Calculations on Gd on Y's site in rhombohedral YOF [R-3m] with r²SCAN with HSE06 band edges (remark: the carriers may be the host's own; a further charge may be stable) yield a max. stable charge state q of 0.00 e.
Calculations on interstitial Ru in zinc-blende GaSb [F-43m] with r²SCAN+rVV10 with HSE06 band edges (remark: a lower state may be missing; the guest may have taken a host atom's site) yield a max. stable charge state q of 1 e.
With DD-RSH-CAM, we obtain for C in an interstitial position (C(i)) in corundum (aluminum oxide) (remark: a lower state may be missing; this method missed its lab check) a max. stable charge state q of 4 e and a lower limit of the stable charge states of -2 e.
With HSE06, we obtain for an As substitutional on Se (As(Se)) in gamma-indium monoselenide [R3m, no. 160] (site 3a, first coordination shell 3 × In, average site–In distance 2.65 Å) (remark: not checked against measurements) a max. stable charge state q of 0.00 e and a lower limit of the stable charge states of -1 e.
With DD-RSH-CAM, we obtain for a Ga substitutional on Sn (Ga(Sn)) in alpha-tin monoxide (remark: a charge may not be stable; this method missed its lab check) a max. stable charge state q of 1 e and a lower limit of the stable charge states of -1 e.
With HSE06, we obtain for a Co substitutional on Si (Co(Si)) in tetragonal GeSi3 [P-4m2, no. 115] (ordered alloy, Wyckoff 1c, site NN: 4 Si, d_avg = 2.36 Å) (remark: a charge may not be stable; this method missed its lab check) a max. stable charge state q of 1 e and a lower limit of the stable charge states of -2 e.
Calculations on substitutional Ag (Ag(Si)) in silicon with DD-RSH-CAM yield a max. stable charge state q of 1 e and a lower limit of the stable charge states of -1 e.
With r²SCAN+rVV10 with HSE06 band edges, we obtain for a Sn substitutional on P (Sn(P)) in indium phosphide (remark: this method missed its lab check) a max. stable charge state q of 1 e and a lower limit of the stable charge states of -1 e.
Calculations on a F substitutional on S (F(S)) in 2H-molybdenum disulphide with HSE06 (remark: this method missed its lab check) yield a max. stable charge state q of 1 e.
With r²SCAN with HSE06 band edges, we obtain for a N substitutional on F (N(F)) in cubic calcium fluoride (remark: the carriers may be the host's own; a charge may not be stable) a max. stable charge state q of 3 e.
With DD-RSH-CAM, we obtain for H in an interstitial position (H(i)) in ferroelectric orthorhombic hafnia (remark: a lower state may be missing; this method missed its lab check) a max. stable charge state q of 1 e and a lower limit of the stable charge states of -1 e.
With r²SCAN with HSE06 band edges, we obtain for Pd in an interstitial position (Pd(i)) in magnesium oxide (remark: a lower state may be missing) a max. stable charge state q of 3 e and a lower limit of the stable charge states of 0.00 e.
Calculations on As on Si's site in 3C-SiC [F-43m] with DD-RSH-CAM (remark: a further charge may be stable; this method missed its lab check) yield a max. stable charge state q of 1 e and a lower limit of the stable charge states of 0.00 e.
Calculations on interstitial Ag in C [Fd-3m] with r²SCAN with HSE06 band edges (remark: a lower state may be missing; a further charge may be stable) yield a max. stable charge state q of 1 e and a lower limit of the stable charge states of -1 e.
With r²SCAN with HSE06 band edges, we obtain for a Co substitutional on Al (Co(Al)) in alpha-aluminium fluoride (remark: a further charge may be stable; this method missed its lab check) a max. stable charge state q of 1 e and a lower limit of the stable charge states of -1 e.
With r²SCAN+rVV10 with HSE06 band edges, we obtain for Mg in an interstitial position (Mg(i)) in 2H-molybdenum ditelluride (remark: a further charge may be stable; a lower state may be missing) a max. stable charge state q of 2 e and a lower limit of the stable charge states of 0.00 e.
With HSE06, we obtain for Sb on Ga's site in CuAu-ordered GaAlAs2 [P-4m2] (an ordered alloy) a max. stable charge state q of 2 e and a lower limit of the stable charge states of 0.00 e.
With r²SCAN with HSE06 band edges, we obtain for Ti in an interstitial position (Ti(i)) in indium nitride (remark: a lower state may be missing; a further charge may be stable; this method missed its lab check) a max. stable charge state q of 4 e and a lower limit of the stable charge states of 0.00 e.
With HSE06, we obtain for a Ce substitutional on Zr (Ce(Zr)) in orthorhombic zirconium dioxide [Pca21, no. 29] (remark: the carriers may be the host's own; a charge may not be stable; not checked against measurements) a max. stable charge state q of 2 e.
Calculations on a Sb substitutional on Zn (Sb(Zn)) in zinc oxide with DD-RSH-CAM (remark: a further charge may be stable) yield a max. stable charge state q of 3 e and a lower limit of the stable charge states of 0.00 e.
With r²SCAN with HSE06 band edges, we obtain for a Mg substitutional on Te (Mg(Te)) in alpha-tellurium dioxide [P41212, no. 92] (remark: a further charge may be stable) a max. stable charge state q of 0.00 e and a lower limit of the stable charge states of -2 e.
With DD-RSH-CAM, we obtain for a Ba substitutional on Sn (Ba(Sn)) in tetragonal rutile tin dioxide a max. stable charge state q of 2 e and a lower limit of the stable charge states of -2 e.
With DD-RSH-CAM, we obtain for substitutional H (H(Ge)) in germanium (remark: this method missed its lab check) a max. stable charge state q of 0.00 e.
With DD-RSH-CAM, we obtain for a Ta substitutional on In (Ta(In)) in cubic In3AlAs4 [P-43m, no. 215] (ordered phase of the alloy) a max. stable charge state q of 2 e and a lower limit of the stable charge states of 0.00 e.